DFT results

Calculations on B4 V3 (space group Immm) with WC yield a density of states within about 0.2 eV of the Fermi level of 0.408 states/eV per atom. With BEEF-vdW, we obtain for GeSi6C (space group R3m) (+2.4% uniaxial strain along [1-100], other dimensions held) a density of states within about 0.2 eV of the Fermi level of 0.043 states/eV per atom, an energy relative to the unstrained cell of 5.580 meV/atom and a uniaxial stress, positive in tension of 4.010 GPa. Calculations on N1 Ni3 (space group P6_322) ((10-10) biaxial strain, ε = +2.4%) with WC yield a density of states within about 0.2 eV of the Fermi level of 0.628 states/eV per atom. Calculations on Mo2 Zn1 (space group P-3m1) with MS2 yield a density of states within about 0.2 eV of the Fermi level of 0.363 states/eV per atom and a mean Fermi velocity of 5.871 10⁵ m/s. Calculations on C4 Nb1 Si2 Ta1 (space group P3m1) ((10-10) biaxial strain, ε = -4.5%) with r2SCAN+rVV10 (remark: doubtful) yield a density of states within about 0.2 eV of the Fermi level of 0.298 states/eV per atom. With DFT (LDA), we obtain for Ge1 Sb1 Se3 (space group R3m) a density of states within about 0.2 eV of the Fermi level of 0.534 states/eV per atom. With DFT-PBEsol, we obtain for B2 Sc1 W1 (space group Amm2) a density of states within about 0.2 eV of the Fermi level of 0.344 states/eV per atom, a mean Fermi velocity of 4.768 10⁵ m/s, a shear modulus (Hill average) of 182.7 GPa, a Young's modulus (Hill average) of 431.9 GPa, a Drude plasma energy (mean over directions) of 4.636 eV and a resistivity times mean free path, ρλ (mean over directions) of 12.55 10⁻¹⁶ Ω m². Calculations on TiMoRu3Ni3 (space group P4mm) with DFT-r2SCAN yield a density of states within about 0.2 eV of the Fermi level of 0.714 states/eV per atom. Calculations on CrB-type VB with r2SCAN-L yield a density of states within about 0.2 eV of the Fermi level of 0.302 states/eV per atom and a mean Fermi velocity of 3.899 10⁵ m/s. With DFT-HSE06, we obtain for C3 Nb1 Si1 Ta1 (space group P3m1) a density of states within about 0.2 eV of the Fermi level of 0.352 states/eV per atom, a shear modulus (Hill average) of 83.77 GPa, a Young's modulus (Hill average) of 222.6 GPa, an elastic constant C11 of 381.6 GPa, an elastic constant C12 of 124.8 GPa and an elastic constant C13 of 132.8 GPa. With r2SCAN+D3(BJ)+SOC, we obtain for 1T-VTe2 (space group P-3m1) (-3% biaxial strain in the (0001) plane) a density of states within about 0.2 eV of the Fermi level of 0.617 states/eV per atom, a largest spin moment on one atom of 1.593 μB and a largest orbital moment on one atom, in size of 0.045 μB. With DFT-PBEsol, we obtain for Mo2 N1 (space group R-3m) a density of states within about 0.2 eV of the Fermi level of 0.563 states/eV per atom and a mean Fermi velocity of 4.146 10⁵ m/s. Calculations on Ru1 Zn6 (space group Fm-3m) with TM yield a density of states within about 0.2 eV of the Fermi level of 0.412 states/eV per atom. With PBEsol+SOC, we obtain for Fe2CoIr6 (space group P-31m) (+3% biaxial strain in the (0001) plane) a density of states within about 0.2 eV of the Fermi level of 1.055 states/eV per atom, a largest spin moment on one atom of 2.573 μB and a largest orbital moment on one atom, in size of 0.109 μB. With DFT-PBEsol, we obtain for Co2 Si3 V1 (space group P-4m2) a density of states within about 0.2 eV of the Fermi level of 0.471 states/eV per atom, a shear modulus (Hill average) of 85.76 GPa, a Young's modulus (Hill average) of 224.8 GPa, an elastic constant C11 of 296.3 GPa, an elastic constant C12 of 151.9 GPa and an elastic constant C13 of 142.7 GPa. With DFT-r2SCAN, we obtain for Ca1 Ga2 Si2 (space group P6_3/mmc) (constrained to the CaAl2Si2 lattice) (remark: doubtful) a density of states within about 0.2 eV of the Fermi level of 0.204 states/eV per atom.